DFT results

A magnesium-on-scandium substitution in tetragonal Rh₃ScY₂ in P4/mmm, no. 123 (1/4 substitution) was studied in BEEF-vdW, where its energy of substitution equals 0.8 eV.
Within MS-PBEl, monoclinic Ga₅N₃As₂ in C2, no. 5 is found to have a volume per atom of 15 Å3/atom.
Within PET-OMat-S (machine-learned potential), rhombohedral BiTl₂NaI₆ in R3, no. 146 is found to have an E_f of -0.8 eV atom⁻¹.
Within GGA-PBEsol, a zinc-on-gallium substitution in tetragonal AlGa₄Ni in I4/mcm, no. 140 (1/16 substitution) (remark: doubtful) is found to have an average DOS within approximately ±0.4 eV of the Fermi level of 0.278 states/eV per atom.
Within GGA-PBEsol, a neutral Zr vacancy in ZrPd3Ge3Si in Pm (32-atom cell) is found to have an average DOS within approximately ±0.4 eV of the Fermi level of 0.468 states/eV per atom.
Within r2SCAN+D4, the (112̄0) face of trigonal ZnCd₂SSe₂ in P3m1, no. 156 (4.1-Å-thick slab) is found to have a surface energy of 0.4 J/m².
A magnesium-on-titanium substitution (site 2 of 2) in D024 Pd₃Ti in P6₃/mmc, no. 194 (1/12 substitution) was studied in HSE (remark: doubtful), where its energy of substitution equals -0.4 eV.
Within r2SCAN+rVV10, a gallium-on-aluminum substitution (site 1 of 3) in rhombohedral Al₃Ag₅ in R3m, no. 160 (1/12 substitution) is found to have an average DOS within approximately ±0.4 eV of the Fermi level of 0.259 states/eV per atom.
Within GGA-PBEsol, a zinc-on-gallium substitution (next to 1 Ga and 3 Pt) in triclinic Ga₃PtY₃ in P1̄, no. 2 (1/12 substitution) is found to have an average DOS within approximately ±0.4 eV of the Fermi level of 0.741 states/eV per atom.
Within rev-vdW-DF2, monoclinic Sb₂Te₅ in C2/m, no. 12 is found to have a unit-cell parameter b of 4.205 Å, a D_calc of 5.928 g/cc, an angle β between the conventional lattice vectors a and c of 116.9 degrees and a mean Te–neighbor distance (2 nearest neighbors) of 2.996 Å.
The (110) face of tetragonal Al₄Cu₅ in I4/mmm, no. 139 (22.2-Å-thick slab) was studied in HISS, where its calculated band-gap energy equals 0.0 eV.
A sulfur-on-oxygen substitution (site 1 of 4) in monoclinic SnHf₃O₈ in P2, no. 3 (1/16 substitution) was studied in r2SCAN+D3(BJ), where its calculated width of the largest electronic gap close to EF equals 3.081 eV and its calculated ε(lowest unoccupied) − ε(highest occupied) equals 3.081 eV.
The (100) face of tetragonal MnPdSrGe₂ in I4̄m2, no. 119 (6.4-Å-thick slab) was studied in HSE (remark: doubtful: it includes the strain energy of another functional's geometry), where its surface energy equals 1.1 J/m².
A neutral missing oxygen atom (site 4 of 4) in monoclinic CrMgP₂O₇ in C2, no. 5 (supercell of 33 atoms) was studied in optB86b-vdW+U, where its M_tot per cell equals 12 Bohr magnetons and its largest local magnetic moment (spin contribution) equals 3.759 Bohr magnetons.
Within r2SCAN+D3(BJ), a neutral missing arsenic atom (site 3 of 6) in trigonal Al₄GaInAs₆ in P3m1, no. 156 (supercell of 48 atoms) (remark: doubtful: the moment doesn't fit the electron count, so bands are partly filled on this k-mesh) is found to have a M_tot per cell of 0.778 Bohr magnetons and a largest local magnetic moment (spin contribution) of 0.085 Bohr magnetons.
A magnesium-on-niobium substitution in 2H-niobium disulphide (1/8 substitution) was studied in r²SCAN (remark: doubtful: a missing or small moment may come from starting with too little spin, or none), where its average DOS within approximately ±0.4 eV of the Fermi level equals 0.560 states/eV per atom.
The (11-20) surface of Mg2InN in R-3m (9.6 Å film) was studied in PET-OMat-S (machine-learned potential), where its surface energy equals 1.1 J/m².
The (010) face of orthorhombic BiAu in Fddd, no. 70 (9.1-Å-thick slab) was studied in HISS, where its workfunction equals 4.5 eV.
Within GGA-PBEsol, a rhodium-on-cobalt substitution in L12 Co₃Ti (1/24 substitution) is found to have an average DOS within approximately ±0.4 eV of the Fermi level of 1.339 states/eV per atom, a near-EF spin polarization of -13.61 %, a M_tot per cell of 5.365 Bohr magnetons and a largest local magnetic moment (spin contribution) of 0.366 Bohr magnetons.
Within r2SCAN+SOC, Zn substituting for Ga in LaPd4Ga in Cmmm (1 in 6) is found to have an average DOS within approximately ±0.4 eV of the Fermi level of 0.325 states/eV per atom.
A sheet of AgCuS6 in C2/m (2 layers) was studied in PBEsol+D3(BJ), where its average DOS within approximately ±0.2 eV of the Fermi level equals 0.337 states/eV per atom.
Within r²SCAN, the (001) surface of SiSn in P4322 (8.9 Å film, hydrogen-capped) is found to have an ionization potential (IP) of 5.1 eV.
Within r²SCAN, IrCu2Al4 in Cmmm is found to have an average DOS within approximately ±0.4 eV of the Fermi level of 0.203 states/eV per atom.
Co3Cu4 in R3m was studied in MEAM (force field), where its lowest optical-branch frequency at the BZ center (negative for an imaginary mode) equals 51.95 cm-1.